| Crystal | Case | Functional | Remark | Electronic energy difference (singlet minus triplet) [eV] |
|---|---|---|---|---|
| gaseous MoO2Br⁻ | triplet, anion of: bromodioxomolybdenum | PBE0-D3(BJ)//ωB97X-D3(BJ) | the singlet is spin-contaminated, so the true gap may differ much; a ground state's spin is unsure | 0.14 |
| gaseous Ir(CO)(NH3)⁺ | triplet, cation of: ammine(carbonyl)iridium | ωB97M-V//ωB97X-D3(BJ) | the singlet is spin-contaminated, so the true gap is probably about twice this | 0.22 |
| gaseous Ru(OH)3⁺ | triplet, cation of: trihydroxoruthenium | B2GP-PLYP-D3(BJ)//ωB97X-D3(BJ) | the singlet is spin-contaminated, so the true gap is probably about twice this | 0.35 |
| gaseous Nb(OEt)2⁻ | triplet, anion of: diethoxoniobium | ωB97M-V//ωB97X-D3(BJ) | the singlet is spin-contaminated, so the true gap is probably about twice this | 0.38 |